DFT results

Within optB88-vdW, Na2LaBiSeS3 (Pm) is found to have a formation energy referenced to the P2/m phases of Na₂LaBiS₄ and Na₂LaBiSe₄ of 8.940 meV per atom.